| Formula | Space group | System | Method | Remark | Result |
|---|---|---|---|---|---|
| TiSi (titanium monosilicide) | Pnma, No. 62 | isolated [010] nanowire with a diameter of 0.56 nm, made, 6 atoms per repeat, as Ti3Si3, 300 K, current along the wire | DFT (r2SCAN) | not checked against measurements; magnetic here, unlike the bulk, perhaps spuriously | conductance in the ballistic limit (Fermi energy shifted by -0.2 eV) 1.23 G₀; conductance in the ballistic limit (Fermi energy shifted by -0.1 eV) 0.549 G₀; conductance in the ballistic limit (Fermi energy shifted by +0.1 eV) 1.07 G₀; conductance in the ballistic limit (Fermi energy shifted by +0.2 eV) 1.91 G₀ |
| InGaZnO4 (amorphous, quench rate = 270 K/ps) | - | Zn atom (bonded to 4 O; 3.12 Å from the defect) at an O vacancy (charge +2; the missing O was bonded to 1 In, 1 Ga and 1 Zn; nearest metals Ga at 1.7 Å, Zn at 2.4 Å, In at 2.9 Å, Zn at 3.1 Å and In at 3.6 Å) | DFT (r2SCAN) | such values missed their lab check; a learned potential made the glass; the structure isn't a minimum in HSE06 | ⁶⁷Zn C_Q 20.5 MHz; η (EFG) 0.36 |
| Sc-doped In2O3 (Ia-3, 6.25% of In sites substituted, 1.9×10²¹ cm⁻³) | - | periodic array of neutral dopants, site beside 6 O, at the undoped r2SCAN lattice, site symmetry 2, no spin-orbit coupling | DFT (r2SCAN) | not checked against measurements; another form is close in energy, and other methods may prefer it | E_V(doped) − E_V(undoped) with the host cores aligned -0.001 eV; retained spectral weight at the valence band maximum (VBM) 92 %; percentage contribution of scandium to the valence band maximum (VBM) 0.2 %; E_C(doped) − E_C(undoped) with the host cores aligned 0.195 eV; band-unfolding weight of the CBM state 96 %; projection of the CBM state onto Sc 1.2 % |
| ordered Hf0.5Zr0.5O2 | Pc, No. 7 | La-for-Hf substitution, polar orthorhombic phase, Hf and Zr in alternate (001) planes, charge +1, spin 1, about C1 symmetry, nucleus: O with 1 O at 2.08 Å, 1 Hf at 2.11 Å, 1 Zr at 2.12 Å and 1 La at 2.32 Å, 5.25 Å from the atom with the most spin | r²SCAN on HSE06 geometries | a lower, rearranged state exists; the defect's images may have set the spin's place | ¹⁷O C_Q -8.04 MHz; Voronoi spin population of the atom 0.495 electrons |
| CHCC* → CH* + C2* on Si/CoSi2(111) (Si-terminated substrate, 16.1 added Si/nm²) | - | 1.12 nm² cell | r²SCAN+rVV10//rev-vdW-DF2 | the same calculation in rev-vdW-DF2 missed its lab check on clean surfaces' barriers; the barrier may be too high, as the path starts above the reactants' lowest state; the surface itself rearranges; the products may have a lower form, or attract | E_a of the reverse step, with the products adsorbed apart as the reference 0.86 eV |
| amorphous 4:1:1 indium-gallium-zinc oxide | - | mean spectrum of 8 random O atoms, defect-free, quenched sample 3, 1 eV broadening, energy scale calibrated to ZnO's measured peak | r²SCAN with half a core hole | not checked against measurements; a learned potential made the glass | O K-edge XAS peak cross-section (1st of 2 peaks) 1.02 Mb; X-ray absorption cross-section σ at the 2nd of 2 O K-edge peaks 0.89 Mb |
| amorphous 2:1:3 indium-gallium-zinc oxide | - | In atom (neighbours O at 2.05, 2.08 and 2.20 Å; nearest metal Zn at 3.00 Å; 1.89 Å from the defect) with the most spin in its sphere at an O vacancy (charge +1; the missing O was bonded to 2 In and 2 Zn; nearest metals In at 1.9 Å, Zn at 2.1 Å, In at 2.4 Å, Zn at 2.5 Å and Zn at 3.5 Å) | DFT (r2SCAN) | a learned potential made the glass; this form is never the stable one in HSE06 | s-orbital spin population in the atom's PAW sphere 0.099 electrons; p-orbital spin population in the atom's PAW sphere 0.084 electrons; atomic d spin population ρ_d within the PAW radius 0.006 electrons |
| gas-phase dissociation IrCp(CNMe) → Ir(CNMe) + Cp | - | CNMe: methyl isocyanide | r²SCAN-D4//ωB97X-D3(BJ) | not checked against measurements; a ground state's spin is unsure | BDE(0 K) 3.17 eV |
| 6-cation-layer brookite TiO2(100) slab in vacuum | - | indexed on a 9.2 × 5.4 × 5.1 Å cell, with 1 H2O taken up on each face per 28 Å² cell | HSE06 on r²SCAN+rVV10 geometries | the same calculation in r2SCAN+rVV10 missed its lab check | surface energy (mean of both faces, relative to the crystal and free H2O at 0 K) 0.33 J/m²; binding energy per adsorbed H2O relative to the pristine film (negative for favorable binding) -1.134 eV |
| amorphous 3:1:2 indium-gallium-zinc oxide | - | O atom (bonded to 2 In and 1 Ga at 1.90 to 2.09 Å), defect-free, quenched sample 6 | DFT (r2SCAN) | such values missed their lab check; a learned potential made the glass | ¹⁷O quadrupolar coupling constant C_Q 4.06 MHz; η (EFG) 0.56 |
| Ca4Ti3O10 | P21/c, No. 14 | - | DD-PBE0 on r²SCAN+rVV10 geometries | the Ruddlesden-Popper cell can't hold tilts that may lower it | calculated band-gap energy 4.08 eV |
| wurtzite AlN with In on 16.7% of the cation sites | - | (0001) film at +1% biaxial strain, one quasi-random Al40In8N48 cell, uniform polarization reversal through the layered hexagonal structure | r²SCAN+rVV10 | this method missed its lab check; real films switch at far lower fields | E_c,int from the path's maximum slope, forward direction 35.6 MV/cm; intrinsic coercive field for backward switching, from the steepest slope of the energy path 35.6 MV/cm |
| wurtzite gallium(III) nitride | - | P-for-N substitution adjacent to a missing N atom, charge 0, spin 1/2, about Cs symmetry, nucleus: Ga with 4 N at 1.93 to 1.94 Å, 6.19 Å from the atom with the most spin | r²SCAN on HSE06 geometries | the isotropic part lacks core polarization; in a test radical the isotropic part was over 25% off the all-electron value | Fermi contact term for ⁶⁹Ga 65.9 MHz; anisotropic part (A∥ − a_iso)/2 of the ⁶⁹Ga hyperfine interaction 5.19 MHz |
| bare Ru(0001) | - | reaction Ta(NtBu)(NMe2)3 → C10H26N4Ta* + H* (by C-H scission; Ta(NtBu)(NMe2)3 = (tert-butylimido)tris(dimethylamido)tantalum), 1.01 nm² cell, gas at 10 Pa | transition-state theory on optB88-vdW//r²SCAN+rVV10 | r2SCAN+rVV10 missed its lab check on sticking probabilities; crowded by its periodic images; with estimated vibrations | activation energy of the reaction from the adsorbed state, from the local Arrhenius slope at 250 °C 0.53 eV; log k (base 10, k in s⁻¹) for the surface reaction from the adsorbed state at 250 °C 7.6; log10 of the rate constant of the reverse reaction in s⁻¹ at 250 °C 3.1; log10 γ (γ = reaction probability per collision) at 250 °C 0.0 |
| gaseous CH3C(O)CHCCH2 | - | - | PBE0-D3(BJ) | - | shortest C-H distance 1.080 Å; longest bonded C-H distance 1.09 Å; shortest C-C distance 1.300 Å; longest C–C bond distance 1.50 Å; C-O interatomic distance 1.21 Å |
| trimethyl(pyrrolidino)silane adsorbed on amorphous HfO2 with 6.7 OH per nm² | - | coverage 0.84 per nm², intact | r²SCAN+rVV10 | not checked against measurements; one small patch, and a learned potential made the glass | adsorption energy E_ads (negative = exothermic) -1.26 eV |